DFT results

orthorhombic Ba3O2Te in Cmcm, (010) surface plane; r2SCAN (remark: on (010), nearest to O); DFT-r2SCAN energy of side-by-side H2 dissociation products: -0.01 eV
Y3IrO in Cmcm, (010) surface; r2SCAN (remark: on (010), next to Ir and Y); DFT-r2SCAN energy of side-by-side H2 dissociation products: -1.23 eV
orthorhombic La2TiO5, (210) surface plane; r2SCAN (remark: on (210), next to La and O); DFT-r2SCAN energy of side-by-side H2 dissociation products: 0.64 eV
tetragonal Ti2CuGa5 in P4/mmm, (112) surface plane; r2SCAN (remark: on (112), next to Cu, Ga and Ti); DFT-r2SCAN energy of side-by-side H2 dissociation products: -0.44 eV
MnP-type MoAs in Pnma, (101) surface plane; r2SCAN (remark: on (101), next to Mo); DFT-r2SCAN energy of side-by-side H2 dissociation products: -1.23 eV
HoCu4Ag in F-43m, (111) surface; r2SCAN (remark: on the Ho side of (111), nearest to Cu); DFT-r2SCAN energy of side-by-side H2 dissociation products: -0.93 eV
orthorhombic RuAsP in P2_12_12_1, (102) surface plane; r2SCAN (remark: on (102), nearest to P and Ru); DFT-r2SCAN energy of side-by-side H2 dissociation products: -0.38 eV
trigonal CoNiAlSi2 in P3m1, (11-20) surface plane; r2SCAN (remark: on (11−20), next to Al, Co and Ni); DFT-r2SCAN energy of side-by-side H2 dissociation products: -0.49 eV
LiRhCdSn in R-3m, (01-12) surface; r2SCAN (remark: on (01−12), next to Cd and Rh); DFT-r2SCAN energy of side-by-side H2 dissociation products: -0.48 eV
orthorhombic LiRh5In6 in Pmmn, (001) surface plane; r2SCAN (remark: on (001), next to Rh); DFT-r2SCAN energy of side-by-side H2 dissociation products: -0.84 eV
CsCl-type LiAu in Pm-3m, (110) surface; r2SCAN (remark: on (110), next to Au); DFT-r2SCAN energy of side-by-side H2 dissociation products: -0.07 eV
CaTh3CN3 in Pm-3m, (100) surface; r2SCAN (remark: on the CaThN2 side of (100), next to N and Th); DFT-r2SCAN energy of side-by-side H2 dissociation products: -0.27 eV
tetragonal NbAlSb in P4/nmm, (001) surface plane; r2SCAN (remark: on (001), nearest to Al and Nb); DFT-r2SCAN energy of side-by-side H2 dissociation products: 0.66 eV
triclinic BeZr4Ta2Br12 in P-1, (010) surface plane; r2SCAN (remark: on (010), next to Ta and Zr); DFT-r2SCAN energy of side-by-side H2 dissociation products: -0.67 eV
BiIrSe in Pbca, (001) surface; r2SCAN (remark: on (001), next to Ir); DFT-r2SCAN energy of side-by-side H2 dissociation products: -0.50 eV
Ba2LaReO6 in C2/m, (112) surface; r2SCAN (remark: on (112), nearest to La and O); DFT-r2SCAN energy of side-by-side H2 dissociation products: -0.39 eV
cubic Ca6SnO8 in Fm-3m, (211) surface plane; r2SCAN (remark: on (211), next to Ca and O); DFT-r2SCAN energy of side-by-side H2 dissociation products: -0.76 eV
orthorhombic BaTiN2 in Pbca, (001) surface plane; r2SCAN (remark: on (001), next to N and Ti); DFT-r2SCAN energy of side-by-side H2 dissociation products: -1.91 eV
tetragonal Ni2Cu2Zn3Sn in P-4m2, (100) surface plane; r2SCAN (remark: on the NiCuZn2 side of (100), next to Cu, Ni and Zn); DFT-r2SCAN energy of side-by-side H2 dissociation products: -0.71 eV
monoclinic Na6Bi2O in C2/c, (111) surface plane; r2SCAN (remark: on (111), next to Na and O); DFT-r2SCAN energy of side-by-side H2 dissociation products: -0.63 eV
MoRe2As7 in Cmce, (113) surface; r2SCAN (remark: on (113), next to Mo); DFT-r2SCAN energy of side-by-side H2 dissociation products: -0.38 eV
cubic Mg9PtAu6 in Pm-3m, (110) surface plane; r2SCAN (remark: on the Mg5PtAu2 side of (110), next to Pt); DFT-r2SCAN energy of side-by-side H2 dissociation products: -0.62 eV
cubic Cu2NiSn in F-43m, (110) surface plane; r2SCAN (remark: on (110), next to Cu and Ni); DFT-r2SCAN energy of side-by-side H2 dissociation products: -0.50 eV
tetragonal ScZr4N4 in I4/m, (310) surface plane; r2SCAN (remark: on (310), next to Sc and Zr); DFT-r2SCAN energy of side-by-side H2 dissociation products: -1.26 eV
tetragonal NbMnFe2Sn8 in P422, (110) surface plane; r2SCAN (remark: on the first side of (110), next to Mn and Nb); DFT-r2SCAN energy of side-by-side H2 dissociation products: -1.00 eV
rhombohedral MnHfO3 in R-3, (01-12) surface plane; r2SCAN (remark: on (01−12), next to Hf and O); DFT-r2SCAN energy of side-by-side H2 dissociation products: -0.27 eV
hexagonal Pd6Ge2S in P-62m, (0001) surface plane; r2SCAN (remark: on the Pd3Ge2 side of (0001), next to Pd); DFT-r2SCAN energy of side-by-side H2 dissociation products: 0.14 eV
Ni3Ir2Zn4GeSb in Cmmm, (010) surface; r2SCAN (remark: on (010), next to Ge); DFT-r2SCAN energy of side-by-side H2 dissociation products: -0.04 eV
cubic Os3Ge4As3 in Im-3m, (211) surface plane; r2SCAN (remark: on (211), next to Os); DFT-r2SCAN energy of side-by-side H2 dissociation products: -1.02 eV
fluorite-type CoSi2 in Fm-3m, (111) surface; r2SCAN (remark: on (111), next to Co and Si); DFT-r2SCAN energy of side-by-side H2 dissociation products: -0.77 eV
K2ZnSnO4 in I-4, (100) surface; r2SCAN (remark: on (100), next to O and Zn); DFT-r2SCAN energy of side-by-side H2 dissociation products: -0.68 eV
cubic Sc7TiP8 in Fm-3m, (100) surface plane; r2SCAN (remark: on the Sc3TiP4 side of (100), next to P and Ti); DFT-r2SCAN energy of side-by-side H2 dissociation products: 1.23 eV